Computed values

amorphous SiO2 bearing 4.1 OH groups per square nanometer, surface O atom (bonded to Si, and to Mg of the adsorbate; accepting an H bond from O; 0.2 Å below the adsorbate-free surface's top heavy atom) beside the adsorbed product of the step O-H* + O-Mg(C5H5)* → (O)2Mg* + CpH (earlier: MgCp2 binds at O-H and loses Cp as CpH), surface coverage 0.69 nm⁻²
functional: r2SCAN on r2SCAN+rVV10 geometries
remark: one small patch, and a learned potential made the glass; the surface is metastable, as it has a lower form; the product may have lower forms
atoms-in-molecules (AIM) charge on O in the ground state: -1.59 e
q_Bader(O) with the core hole (hole charge included): -0.87 e